Computed values

| crystal | case | functional | remark | result |
|---|---|---|---|---|
| clean (111) surface of copper | reaction [C4H9S]* + Ta(NMe2)5 → NMe2* + [C4H9S]Ta(NMe2)4 (Ta(NMe2)5 = pentakis(dimethylamido)tantalum) at a full inhibitor layer of butanethiol (bound by BuSH → C4H9S* + ½ H2; 6.1 per nm²), 1.48 nm² surface unit cell | rev-vdW-DF2//r2SCAN+rVV10 | not checked against measurements; a surface atom is drawn up, over an unknown barrier; an inhibitor lifts off the surface, over an unknown barrier; includes a rearrangement of the surface; the top may be a constrained point on the way into the layer | transition-state energy (relative to the separated reactants) 2.48 eV |
| amorphous SiO2 with 4.1 OH per nm² | reaction O-H* + HfCp(NMe2)3 → O-Hf(C5H5)(NMe2)2* + HNMe2 (HfCp(NMe2)3 = (cyclopentadienyl)tris(dimethylamido)hafnium) at a full inhibitor layer of trimethoxy(phenyl)silane (bound by SiPh(OMe)3 + H* → SiC8H11O2* + CH4O; 2.1 per nm²), 1.45 nm² cell | ωB97M-V//r2SCAN+rVV10 | not checked against measurements; an unconfirmed saddle; one patch of a glass that a learned potential made; the slab has a lower form | transition-state energy (relative to the separated reactants) -0.28 eV; activation barrier (from the adsorbed state) 0.60 eV; shift of the transition-state energy by the inhibitor (inhibited less uninhibited surface, each at its best site) 1.43 eV |